Within harmonic transition-state theory on RPBE//rev-vdW-DF2, the reaction Al(CH3)3* → Al(CH3)2* + CH3* on Al/Sc-terminated Al3Sc(111) precovered with 7.7 Br per nm² (supercell area of 1.16 nm²) (remark: may be too fast, as any rise to the separated fragments isn't counted) is found to have a log10 of the probability of reaction per impinging gas molecule at 300 °C, provided the layer does not block it of -33.9.

Within HSE06, a hafnium atom occupying a silicon lattice site adjacent to oxygen at an interstitial site in β-silicon nitride (total magnetization (μB): 0 for q = 0, 1 for q = -1) (remark: a lower electronic state was found; one charge is never the lowest (negative U); one vibration describes it poorly; such values missed their lab check) is found to have a Huang–Rhys factor for lattice relaxation after the charge-state change -1 → 0, evaluated in charge state 0 of 62, an effective vibrational energy ħΩ of the charge 0 state along the 0/-1 configuration coordinate of 41 meV, a Huang–Rhys factor for lattice relaxation after the charge-state change 0 → -1, evaluated in charge state -1 of 57 and an effective vibrational energy ħΩ of the charge -1 state along the 0/-1 configuration coordinate of 49 meV.

An O atom (bonded to 2 In and 2 Zn; 3.47 Å from the defect) at an O vacancy (charge 0; the missing O was bonded to 1 In, 1 Ga and 2 Zn; nearest metals In at 1.5 Å, Zn at 1.8 Å, Ga at 2.0 Å, Zn at 2.5 Å and Ga at 3.6 Å) in a-In–Ga–Zn–O with cation ratio In:Ga:Zn = 1:3:2 was studied in r2SCAN (remark: not checked against measurements; a learned potential made the glass; with the core hole its sign may differ), where its initial-state contribution to the O 1s binding energy shift from the average over O atoms in the defect-free film equals 0.11 eV and its initial-state O 1s core-level shift (CLS) from the same atom's binding energy in the pristine structure equals -0.03 eV.

the reaction Ru(cymene)(chd)* → Ru(chd)* + cymene* on Ru(10-15) precovered with 0.6 cymene per nm² (1.69 nm² cell, chd: 1,3-cyclohexadiene, cymene: p-cymene) was studied in rev-vdW-DF2 (remark: this method missed its lab check on clean surfaces' barriers; the barrier may be far too high, as the path may not begin at the reactant's lowest pose; the search may have missed a lower arrangement of the layer), where its apparent activation energy relative to the gas-phase reactant equals -4.34 eV.

Within r2SCAN, cubic Nb3Al (triniobium aluminide) (Pm-3n, No. 223) (remark: not checked against measurements) is found to have a bulk Sharvin conductance per unit area in the [10-1] direction at 300 K of 1.00 ×10¹⁵ S/m².

Within r2SCAN+rVV10, the reaction O-H* + O-Pd(hfac)* → (O)2Pd* + Hhfac (later ligand exchange; following O-H* + Pd(hfac)2 → O-Pd(hfac)* + Hhfac; the grafted Pd is bonded to one O and one OH of the surface) on amorphous SiO2 with 4.1 OH per nm² (1.45 nm² cell) (remark: one patch of a glass that a learned potential made) is found to have a zero-point correction to the activation barrier (from the start of the path) of -0.08 eV.

Within HSE06 ΔSCF on r2SCAN geometries, a zirconium atom occupying an aluminum lattice site adjacent to the nitrogen self-interstitial in AlN (aluminum nitride) (charge 0, atom: Al with 5 N at 1.90 to 1.93 Å, 1.9 Å from the defect) (remark: such values missed their lab check, which had only other elements) is found to have an Al 2p core-electron binding energy shift (ΔCEBE) relative to the pristine lattice of -0.18 eV.

the reaction of TiBr3Cl with HCl to form TiBr2Cl2 and HBr in the gas phase was studied in CCSD(T)//ωB97X-D3(BJ) (remark: the same calculation in ωB97M-V missed its lab check on transition metals' reaction enthalpies), where its reaction enthalpy ΔH_r (298 K) equals 3.7 kJ/mol.

a two-dimensional NbOCl2 monolayer with the NbOI2-type lattice (at -2% strain along the metal-oxygen chain axis with the other axis held, in a form with no polar shift, on the polar form's lattice) was studied in r2SCAN+rVV10 (remark: not checked against measurements; it has no polar well), where its energy referenced to the polar configuration equals 0.0 meV per 8-atom cell.

Within ωB97X-D3(BJ), the product-side complex on the gas-phase ligand-exchange pathway from Mo(CH3)F5 + Al(CH3)3 to Mo(CH3)2F4 + Al(CH3)2F (total electron spin 0) is found to have a ΔS with respect to the free reactants at 298 K and 1 bar of -198.0 J/(mol K), a F···Al separation in the additional bonding contact between the reactants of 1.81 Å, a Mayer bond order (MBO) of the additional F–Al bond linking the reactants of 0.55 and a q_Hirshfeld (first reactant fragment) of -0.07 e.

A titanium atom occupying a silicon lattice site adjacent to nitrogen at an interstitial site in 4H-silicon carbide (4H polytype, charge +2, spin 1/2, on the quasi-cubic site of Si, about Cs symmetry, nucleus: N with 1 C at 1.26 Å, 1 Si at 1.83 Å and 1 Ti at 2.15 Å, part of the defect and with the most spin) was studied in DD-PBE0 on HSE06 geometries, where its isotropic hyperfine parameter A_iso of ¹⁴N equals 18.9 MHz, its axial part b of the ¹⁴N hyperfine interaction (A∥ = a_iso + 2b) equals 27.7 MHz, its quadrupolar coupling constant C_Q for nitrogen-14 equals 2.27 MHz and its net spin within the atom's Voronoi cell equals 0.490 electrons.

Within RPBE//r2SCAN+rVV10, the reaction O-H* + O-TaCl4* → (O)2TaCl3* + HCl (later ligand exchange; following O-H* + TaCl5 → O-TaCl4* + HCl; the grafted Ta is bonded to one O of the surface; one surface proton has also moved) on amorphous Ta2O5 with a surface OH concentration of 4.7 per nm² (1.27 nm² supercell) (remark: not checked against measurements; includes a rearrangement after desorption; may be largely strain; one patch of a glass that a learned potential made) is found to have an energy of desorption of the gaseous product of 0.00 eV.